Simulation summary

With PBEsol, we obtain for 4H-GeC (under uniaxial strain of -4.5% in the [0001] direction) a mean electron effective mass of 0.34 electron masses. With optB86b-vdW+U, we obtain for triclinic Li2InAlSSe3 [P1, #1] a mean electron effective mass of 0.29 electron masses. With optB88-vdW, we obtain for tetragonal La2Sb2O4I3Br [I4mm, #107] a mean electron effective mass of 0.24 electron masses. With r2SCAN, we obtain for rhombohedral Cd5Zn2S6Se [R3m, #160] (under uniaxial strain of -1% in the [0001] direction) a mean electron effective mass of 0.15 electron masses.